Calculated properties

Ti2PbC MAX phase, (10-11) surface plane, outermost layer Ti, subsurface C and, on the other side, outermost layer Pb, subsurface Ti and C by DFT-r2SCAN => mean surface energy γ 1.55 J/m^2, mean tensile surface stress averaged over in-plane directions 2.6 N/m
zinc orthotitanate (Zn2TiO4) in P4_322, No. 95, O vacancy (V_O), site 8d at 0.02 0.26 0.25 by r²SCAN with HSE06 band edges (remark: further charges may be stable) => zero-phonon line (ZPL) for hole capture at q = 0 2.47 eV, Franck–Condon shift for hole capture at charge 0 1.35 eV, mean phonon energy of the q → q + 1 hole-capture transition with q = 0 37 meV, lower bound on the Huang–Rhys factor S for hole capture in charge state 0 36.7, ΔE_b (classical, nonradiative hole capture, q = 0) 0.23 eV, luminescence band maximum for radiative capture of a hole by the defect with charge 0 1.12 eV
Sr2RhTaO6 in I4/m, No. 87, Ta on the Rh site (Ta_Rh) by r²SCAN with HSE06 band edges (remark: further charges may be stable) => zero-phonon line (ZPL) for hole capture at q = +1 2.65 eV, Franck–Condon shift for hole capture at charge +1 0.82 eV, mean phonon energy of the q → q + 1 hole-capture transition with q = +1 80 meV, lower bound on the Huang–Rhys factor S for hole capture in charge state +1 10.3, ΔE_b (classical, nonradiative hole capture, q = +1) 1.02 eV, luminescence band maximum for radiative capture of a hole by the defect with charge +1 1.83 eV
NbRu2Ir in P4/mmm, No. 123, (0 0 1) surface plane, outermost layer NbIr, subsurface 2 Ru by DFT-r2SCAN => vacuum work function 4.80 eV
orthorhombic Y2TiO5, (0 0 1) surface plane, outermost layer O, subsurface Y by DFT-r2SCAN => computed surface band gap 2.86 eV
K2NaNiF6 in I4/mmm, No. 139, (1 0 1) surface plane, outermost layer half a plane of Na, subsurface K by r²SCAN+U => site-projected magnetic moment of the outermost Ni atoms 0.92 μ_B
Mo5SiB2 in I4/mcm, (101) surface, ending in Mo over Si and, on the other side, ending in B over Mo by DFT-r2SCAN => mean surface energy γ 3.12 J/m^2, mean tensile surface stress averaged over in-plane directions 2.9 N/m
Ba2Au3 in Cmcm, No. 63, (0 2 1) surface plane, outermost layer BaAu, subsurface Au by DFT-r2SCAN => mean tensile surface stress (τ_11 + τ_22)/2 0.1 N/m
Cr2As in P4/nmm, No. 129, neutral As vacancy (V_As), As-rich by DFT-r2SCAN (remark: ends as Cr on As's site beside a vacancy of Cr) => defect formation enthalpy ΔH_f 2.55 eV
melilite-type Sr2ZnGe2OS6, neutral S vacancy (V_S), site 4e at 0.37 0.87 0.73, S-rich by DFT-r2SCAN => unrelaxed defect formation energy 2.32 eV, ΔM_net 0.0 μ_B
Tl3B3S10 in P-1, No. 2, (0 1 1) surface plane, outermost layer Tl, subsurface Tl and TlS2, from the bulk band edges by DFT-r2SCAN => VBM depth below vacuum 5.12 eV
magnesium selenite (MgSeO3) in Pnma, No. 62, O-site N (N_O), site 4c at 0.07 0.25 0.82, in the growth that favours it most by r²SCAN with HSE06 band edges => formation energy ΔE_f with the Fermi level at the center of the bandgap 3.27 eV